Calculated properties

crystal	space group	functional	result
Mg4NbPd5	P4/mmm	r²SCAN	first-neighbor distance r(Mg–Pd) 2.73 Å; first-neighbor distance r(Nb–Pd) 2.83 Å
Zn₂Pt₂NiTi₂Mg	P4̄m2	r²SCAN	first-neighbor distance r(Ti–Ni) 2.60 Å; first-neighbor distance r(Ti–Pt) 2.60 Å; first-neighbor distance r(Ni–Zn) 2.64 Å; first-neighbor distance r(Pt–Zn) 2.64 Å; first-neighbor distance r(Mg–Zn) 2.69 Å